Calculated properties

Q: What does DFT-r2SCAN give for the point defect S_P (6-fold site) in orthorhombic CsRbAuP (space group Amm2) (1 of 8 replaced)?
A: The computed widest gap near the Fermi level is 0.920 eV and the computed gap between filled and empty levels is 0.000 eV.

Task: estimate the HSEsol result for the point defect Al_i^× in tetragonal Ba2AlNbO6 (space group P4/mmm) (30-atom simulation cell) (remark: doubtful: the moment doesn't fit the electron count, so bands are partly filled on this k-mesh).
Answer: computed widest gap near the Fermi level 2.061 eV, computed gap between filled and empty levels 0.000 eV, net spin moment of the cell 2.5 μB and largest spin moment on one atom 0.482 μB

Q: What does r²SCAN+SOC give for the point defect Va_La^× (14-fold site) in triclinic La3Rh2In3 (space group P-1) (32-atom simulation cell)?
A: The density of states within about 0.4 eV of the Fermi level is 0.549 states/eV per atom.

Task: estimate the DFT-PBEsol result for a thin (110)-oriented layer of Mg4ZnGa (thickness of about 12 Å, with substitution of the outermost Ga by In) (remark: doubtful).
Answer: density of states within about 0.2 eV of the Fermi level 0.467 states/eV per atom

Q: What does DFT-HSE06 give for a (11-20)-oriented surface of rhombohedral HgAsP (space group R3m) (d_slab = 8.7 Å)?
A: The computed smallest direct gap is 0.513 eV.

Task: estimate the DFT-PBEsol result for rhombohedral InAlTe2 (space group R3m).
Answer: density of states within about 0.2 eV of the Fermi level 0.253 states/eV per atom, mean Fermi velocity 6.236 10⁵ m/s, shear modulus (Hill average) 23.52 GPa, Young's modulus (Hill average) 59.31 GPa, elastic constant C11 71.37 GPa and elastic constant C12 29.04 GPa

Q: What does DFT-PBEsol give for the (100) surface of Ag3PTe4 (space group Pmn21) (8.7 Å film)?
A: The ionization potential is 4.64 eV.

Q: What does DFT-PBEsol give for the point defect C_i^× in cubic Ni6In2C (space group Fm-3m) (36-atom supercell, referenced to the pure elements)?
A: The formation energy is 0.94 eV.